Computed values

1. wurtzite AlN (P63mc), interstitial C, charge 0, spin 1, about Cs symmetry, nucleus: Al with 4 N at 1.81 to 1.87 Å, 2.81 Å from the atom with the most spin: HSE06 (remark: the ground state is unsure; the isotropic part lacks core polarization) principal ²⁷Al hyperfine value (smallest in size) 35.6 MHz, principal ²⁷Al hyperfine value (middle in size) 36.9 MHz, principal ²⁷Al hyperfine value (largest in size) 48.0 MHz
2. amorphous mixed oxide of indium, gallium and zinc in the atomic proportions 2:2:1, Zn atom (bonded to 4 O; to 3 O without the defect; 2.51 Å from the defect) at interstitial H (charge -1; as a hydroxyl; nearest metals In at 2.5 Å, Zn at 2.5 Å, In at 2.9 Å, Zn at 3.0 Å and In at 3.2 Å): LAK on r2SCAN geometries (remark: such values missed their lab check; a learned potential made the glass; metals trap two of the electrons, and in HSE06 such forms are almost never as stable as charge +1; includes a lasting rearrangement of the glass) quadrupole coupling C_Q of ⁶⁷Zn -14.1 MHz
3. bare W(110) versus amorphous Si3N4 with 4.3 NH2 and 4.3 NH per nm², initial uptake of methoxo(methyl)bis(methylcyclopentadienyl)hafnium after the inhibitor trimethoxy(propyl)silane (100 Pa; a layer with a one-molecule gap in each cell wherever it stays), precursor at 10 Pa: transition-state theory on rev-vdW-DF2//r2SCAN+rVV10 (no better than guessing on published processes) (remark: this method missed its lab check on sticking probabilities; first steps on ideal surfaces, not a film's selectivity; one patch of a glass that a learned potential made; the limits are for a further step that takes 1 s or no time; the slab has a lower form; this approach missed its lab check on selectivity) lower limit of log10 of the uptake rate on W(110) over that on Si3N4 (150 °C) 4.4, upper limit of log10 of the uptake rate on W(110) over that on Si3N4 (150 °C) 10.3
4. clean (110) surface of tungsten, (diisopropylamino)silane adsorbed on a full inhibitor layer of aniline (bound by aniline → C6H6N* + ½ H2; 2.0 per nm²), less one molecule per cell,, 1.48 nm² cell: transition-state theory on rev-vdW-DF2//r2SCAN+rVV10 (remark: not checked against measurements; with estimated vibrations) Arrhenius activation energy of molecular desorption (250 °C) 3.24 eV, log10 of the rate constant of molecular desorption in s⁻¹ (150 °C) -19.8, log10 of the rate constant of molecular desorption in s⁻¹ (250 °C) -12.4, log10 of the rate constant of molecular desorption in s⁻¹ (350 °C) -7.4
5. LiPd₂Sn (No. 225), r2SCAN structure: PBEsol (remark: the lattice has imaginary phonons at 295 K in one or more functionals) product ρλ of resistivity and mean free path (constant mean free path) 8.29 ×10⁻¹⁶ Ω m²
6. aqueous reaction Si(OH)₂NH(SiH₂NH) (ring cluster model of silicon nitride) + HF₂⁻ with Si–N cleavage at Si(OH)₂-NH, 3 further explicit waters, etchant at 1 mol/L, associative path: DLPNO-CCSD(T)/CBS//B3LYP-D4 plus ωB97M-V/SMD solvation (remark: this method missed its lab check) Gibbs energy of the reactant complex relative to the separated reactants (25 °C) 29.0 kJ/mol, Gibbs energy of the first transition state relative to the separated reactants (Si-F forms, 25 °C) 47.4 kJ/mol, Gibbs energy of the intermediate relative to the separated reactants (adduct, 25 °C) -69.0 kJ/mol, Gibbs energy of the second transition state relative to the separated reactants (Si-N breaks, 25 °C) -51.4 kJ/mol, Gibbs energy of the product complex relative to the separated reactants (25 °C) -110.3 kJ/mol
7. As₂Ru₂Sr (No. 139), r2SCAN structure: r²SCAN mean Fermi velocity 5.57 ×10⁵ m/s
8. amorphous HfF₄, reaction Hf* + 4 F* + 4 Hacac(g) → Hf vacancy + Hf(acac)4(g) + 4 HF(g) at a top Hf atom (originally bonded to 6 F), 1.39 nm² cell: RPBE//r2SCAN+rVV10 (remark: r2SCAN+rVV10 missed its lab check on which materials etch; one site of one small amorphous model) overall reaction energy per atom removed 2.60 eV
9. the reaction I2* → 2 I* on Ni-terminated δ-Ni2Si(100) (axes b < a < c): rev-vdW-DF2 (remark: this method missed its lab check; the saddle is mainly another motion than the bond's breaking; a reactant or product has no intact minimum) energy of the transition state relative to the gas-phase reactant -1.40 eV
10. GaAs (gallium arsenide) (No. 216), ordered alloy with cadmium at a site fraction x = 1/8 on the gallium sublattice, neutral Ga7CdAs8 cell of symmetry F-43m: PBEsol mean lattice constant a (of the host's cell) 5.705 Å
11. organosilicate glass (SiCOH) with one methyl group to each Si (modelled as Si22C22O33H66), one He atom, at one cell's bottleneck, centred 1.49 Å from the nearest atom of the undisturbed glass, closest contact He to H 2.26 Å: r2SCAN+rVV10 (remark: not checked against measurements; the glass is a bond-switching model) barrier to permeation (highest point of the easiest path through the glass, relative to the free gas) 0.18 eV, barrier to diffusion (highest point of the easiest path through the glass, relative to the lowest site) 0.21 eV, zero-point correction to the barrier to permeation 0.03 eV
12. TaN (tantalum nitride) (No. 225), randomly distributed substitutional H on N sites, 2.9 per 100 lattice sites, or 6% of the N sites: r2SCAN on PBEsol geometries (remark: the perfect host distorts too) density of states at the Fermi level 0.29 states/(eV atom)
13. beta-molybdenum disilicide, Co in an interstitial position, in the growth that favours it most, with chemical potentials relative to the elements of -0.5 eV for Co: r2SCAN with HSE06 band edges + a hydrogenic model with r2SCAN's band mass (remark: an unsure finite-size correction; a lower state may be missing; not checked against measurements) formation energy with Fermi level at valence band top (charge 0) 2.79 eV
14. amorphous InGaZnO4 of low density (5.24 g/cm³), O atom (bonded to 1 Ga and 2 Zn; 3.57 Å from the defect) at interstitial H (charge -1; as a hydroxyl; nearest metals Ga at 2.4 Å, Zn at 2.5 Å, Ga at 2.6 Å, Zn at 2.6 Å and Zn at 3.0 Å): HSE06 on r2SCAN geometries (remark: such values missed their lab check; a learned potential made the glass; metals trap two of the electrons, and in HSE06 such forms are almost never as stable as charge +1; includes a lasting rearrangement of the glass; the sign means little, as η is near 1) quadrupole coupling C_Q of ¹⁷O 4.63 MHz
15. thermal ALD of RuAl on Al-terminated RuAl(100) from Ru(dmbd)(CO)3, then Al(CH3)3, then H2, doses: 10 Pa for 2 s then 100 Pa for 10 s then 100 Pa for 10 s, with 5 s purges, dmbd: 2,3-dimethylbutadiene: a mean-field microkinetic model on rev-vdW-DF2 (worse than guessing on published processes) (remark: this model missed its lab check; growth from the precursor alone may be false; the model has no sink for the precursor's carbon, so any that stays limits growth; no growth of RuAl, with solid C favoured; that may be false, as this functional puts deposition too far uphill) net Al growth per cycle (100 °C) 0.00 atoms/nm², net Ru growth per cycle (100 °C) 0.00 atoms/nm²
16. GaF₃(011̄2) surface at its five-coordinated site, reaction GaCl2* + F* + SiCl4(g) → GaCl3* + SiFCl3(g) at a top Ga atom (originally bonded to 5 F), 2.01 nm² cell: HSE06-D3(BJ)//r2SCAN+rVV10 (remark: not checked against measurements; a state may be metastable) reaction energy of the ligand's uptake 0.05 eV
17. oxygen vacancy near the a-ZrO₂/a-Al₂O₃ interface, 3.1 Å into the amorphous ZrO2 from interface 2, at a site bonded to 2 Zr, Fermi level at the VBM of amorphous ZrO2, against O2 molecules: HSE06 (remark: one site in one model; not converged with the cell's size; not checked against measurements) formation energy (charge 0) 6.64 eV
18. antipolar orthorhombic (Pbca) ZrO2 with Cr on 12.5% of the cation sites and compensating vacancies on 3.12% of the O sites, stress-free, one quasi-random Zr28Cr4O62 cell: r²SCAN (remark: not checked against measurements) computed band gap (counting any defect levels) 2.41 eV
19. an isolated pair of neutral V and Rb atoms, lowest electronic state found, classical scattering by the repulsive part of the potential, by centre-of-mass energy: scalar-relativistic r2SCAN (remark: not checked against measurements) momentum-transfer cross section (at 100 eV) 4.10 Å², momentum-transfer cross section (at 300 eV) 2.48 Å², momentum-transfer cross section (at 1000 eV) 1.29 Å², momentum-transfer cross section (at 3000 eV) 0.627 Å²
20. β-Si3N4(0001) with 6.0 OH and 6.0 NH per nm², ordered monolayer of the silanetriol C11H26O3Si (O-H* + R-Si(OH)3 → O-Si(OH)2R* + H2O, R = undecyl), 4 molecules per nm², 2 per cell: optB88-vdW on rev-vdW-DF2 geometries (remark: not checked against measurements; the silanes aren't cross-linked) reaction energy per molecule (from the uncoated surface and the gas, negative if favourable) -1.49 eV
21. diamond cubic silicon (No. 227), substitutional La, with the pure elements as reservoirs: r2SCAN with HSE06 band edges (remark: not converged with the cell's size; not checked against measurements) formation energy with Fermi level in mid gap 2.50 eV, most stable charge with Fermi level in mid gap 1 e
22. a-In-Zn-O (cation ratio In:Zn = 1:2), O atom (bonded to 2 In and 2 Zn; 3.76 Å from the defect) at interstitial H (charge -1; as a hydroxyl; nearest metals Zn at 2.5 Å, Zn at 2.5 Å, In at 2.5 Å, Zn at 2.6 Å and Zn at 2.8 Å): r²SCAN (remark: not checked against measurements; a learned potential made the glass; metals trap two of the electrons, and in HSE06 such forms are almost never as stable as charge +1; without the cell's charged background, about 0.2 eV higher per unit of positive charge; with the core hole its sign may differ) initial-state O 1s binding-energy shift (relative to its element's mean in the defect-free film) 0.03 eV, initial-state O 1s binding-energy shift (relative to the same atom without the defect) 0.00 eV
23. NbN (niobium nitride) (No. 187), vacancy-mediated Si diffusion, on Nb's site, paired with a vacancy of Nb: RPBE on r2SCAN geometries (remark: not checked against measurements) solute-vacancy binding energy (positive if they attract) 1.15 eV
24. aqueous cleavage of the Zn-O bond of Zn(OH)(H2O)2-OGa(OH)2(H2O) (a cluster model of an oxide of In, Ga, Zn or Sn, such as IGZO or ITO) by H2O2 (keeping its O-O bond), 3 further explicit waters, etchant at 1 mol/L, a path on which the metal first binds the new group: r2SCAN-D4/SMD//B3LYP-D4 (remark: this method missed its lab check; the change with temperature is unreliable; the metal has fewer neighbors than in many solids, so may react far more easily than its film; the metal may hold too few waters; ωB97M-V's barriers on metals are below measured ones; forms with a further bridge, which can be much lower, were left out) log10 of the Eyring rate per bond in s⁻¹ (80 °C, 1 mol/L of etchant) 10.4